Ti2Au (I4/mmm, tetragonal) / DFT-r2SCAN / shear modulus 59 GPa / E-modulus 157 GPa
BaTiO3 (P-1) / DFT-r2SCAN / electron self-trapping energy 0.76 eV / energy of the self-trapped electron level below the conduction band edge 1.88 eV / depth of the self-trapped electron level on Ti 1.88 eV
LuSiO3 (P41212) / DFT-r2SCAN / shear modulus 79 GPa / E-modulus 204 GPa
BaBeHF3 (Pnma, orthorhombic) / DFT-r2SCAN / volume per atom 14 Å³ per atom
Hf4Ta2C5 (C2/m, monoclinic) / DFT-r2SCAN / volume per atom 13 Å³ per atom
In14WN16 (Pmn21, orthorhombic), Cu interstitial / DFT-r2SCAN / volume occupied by a single inserted Cu atom 0.0 Å^3 / Δμ_tot of the cell upon incorporation of a single Cu atom 0.00 μ_B
ordered Cd0.5Zn0.5GeN2 (Pc, monoclinic), (010) surface plane, against: water / HSE06, as a correction to r2SCAN+rVV10 (remark: about 0.4 eV more on a face of like energy) / ionisation energy calculated with HSE06 6.25 eV / depth of the HSE06 conduction band minimum below the vacuum level 3.36 eV
Ca5Al2 (Ibam, orthorhombic) / DFT-r2SCAN / compression modulus 29 GPa
Ag3Ta4O12 (Im-3, cubic), (310) surface plane / DFT-r2SCAN / surface energy per unit area 1.2 J m⁻²
ZrTeO4 (P21/c) / DD-r2SCANH with spin-orbit coupling / calculated E_gap 4.6 eV
KPt2 (P6/mmm, hexagonal) / r2SCAN+rVV10 (remark: the magnetic order is undecided) / maximum on-site magnetic moment 0.44 μ_B / μ0M 0.00 T / absolute value of the spin polarization at EF 0.00 % / E(lowest non-FM order) − E(FM) 0.0 meV per magnetic atom
PdAg2 (I4/mmm, tetragonal), (103) surface plane / r2SCAN+rVV10 / surface energy per unit area 1.4 J m⁻²
BaNi3O7 (R-3, rhombohedral), (0001) surface plane, no spin / r2SCAN+U / surface energy per unit area 0.4 J m⁻²
AlSbO4 (aluminum antimonate) (P-421m, tetragonal) / DFT-r2SCAN / mass density 5.75 g cm⁻³ / decomposition energy (negative if stable) -105 meV/atom / cohesion energy 5.20 eV atom⁻¹
CoPt (R-3m, rhombohedral) / DFT-r2SCAN / mass density 15.78 g cm⁻³ / cohesion energy 5.22 eV atom⁻¹ / total DOS at the Fermi energy 0.807 per eV per atom; vs experiment: CoPt (P4/mmm): density = 15.5 g/cm³
Pd3B2 (R-3c, rhombohedral), (01-12) surface plane, sites: 1 / RPA, on RPBE's structures / RPA adsorption energy of CO -0.70 eV